Formula & Symmetry & Case & Method & Ionization energy [eV] & expt. \\
\hline
Rb2NaGaF6 & Fm-3m & (111) surface & DFT (r2SCAN) & 6.43 & - \\
cubic potassium bismuthate(100) surface & Pn-3, No. 201 & - & DFT (r2SCAN) & 3.16 & - \\
Ba2Sr3O9(101) surface & C2/m, No. 12 & - & DFT (r2SCAN) & 4.55 & - \\
ZnMgSiO4(100) surface & Pnma, No. 62 & - & DFT (r2SCAN) & 6.47 & - \\
BiYO4(11-1) surface & P2/c, No. 13 & - & DFT (r2SCAN) & 7.08 & - \\
Zn3Ti2O7 & Cmc21 & (100) surface & DFT (r2SCAN) & 6.47 & - \\
InBa3As3(100) surface & Pnma, No. 62 & - & DFT (r2SCAN) & 2.79 & - \\
BaRb2SiO4(110) surface & P213, No. 198 & - & DFT (r2SCAN) & 4.40 & - \\
MgSc8S16H6(001) surface & C2, No. 5 & - & DFT (r2SCAN) & 6.53 & - \\
PdZn17HgTe18(010) surface & Pmn21, No. 31 & - & DFT (r2SCAN) & 4.89 & - \\
aluminum(III) oxide(100) surface & Pbcn, No. 60 & - & DFT (r2SCAN) & 6.34 & - \\
Mg2CdBeS4 & Pmn21 & (010) surface & r2SCAN+rVV10 & 6.81 & - \\
Ga7AlO12 & P-1 & (110) surface & DFT (r2SCAN) & 7.25 & - \\
zircon-type scandium orthoarsenate(100) surface & - & - & DFT (r2SCAN) & 8.03 & - \\
Cd26CuSe26Br(110) surface & F-43m, No. 216 & - & DFT (r2SCAN) & 5.32 & - \\
calcium scandium oxide(001) surface & Pnma, No. 62 & - & DFT (r2SCAN) & 5.98 & - \\
thiogallate-type cadmium aluminum sulfide(100) surface & - & - & DFT (r2SCAN) & 6.63 & - \\
dirubidium chromate(001) surface & Pnma, No. 62 & spin polarisation off & r2SCAN+U & 5.47 & - \\
HfPb2O6(110) surface & P42/mnm, No. 136 & - & DFT (r2SCAN) & 7.40 & - \\
bismuth scandium oxide(010) surface & Pnma, No. 62 & - & DFT (r2SCAN) & 5.49 & - \\
Ta2CaO4(0001) surface & P-6m2, No. 187 & - & DFT (r2SCAN) & 2.40 & - \\
TaAuCu2Te4(001) surface & P-42m, No. 111 & - & r2SCAN+rVV10 & 4.74 & - \\
Zn3YP3(10-10) surface & P63/mmc, No. 194 & - & DFT (r2SCAN) & 4.50 & - \\
Nb2O5 & Pmmn & (001) surface & r2SCAN+rVV10 & 9.02 & Nb2O5 (phase not stated): ionisation energy 7.79 eV \\
YLaSe3(011) surface & Pnma, No. 62 & - & r2SCAN+rVV10 & 5.48 & - \\
Hg2CdZnS4 & Cm & (010) surface & DFT (r2SCAN) & 5.81 & - \\
BeMgF4(01-12) surface & P3121, No. 152 & - & r2SCAN+rVV10 & 9.48 & - \\
low cristobalite (silicon(IV) oxide) & - & (101) face & DFT (r2SCAN) & 7.62 & SiO2 (amorphous): ionisation energy 9.4 eV \\
ZrCu2Se3(20-1) surface & C2/m, No. 12 & - & DFT (r2SCAN) & 5.18 & - \\
SrAs2O4 & P21/c & (101) surface & DFT (r2SCAN) & 5.66 & - \\
Li7O3F(0001) surface & P-3m1, No. 164 & - & DFT (r2SCAN) & 5.61 & - \\
weberite-type TaY3O7(101) surface & C2221, No. 20 & - & DFT (r2SCAN) & 6.43 & - \\